Computed values

ordered AlSb$_{0.75}$As$_{0.25}$ (space group P$\bar{4}$3m), Bi substitutional on Sb (Bi$_{\mathrm{Sb}}$), ordered phase of the alloy / r2SCAN+rVV10 / Bader charge on Bi for defect charge state q = 0: -1.70 e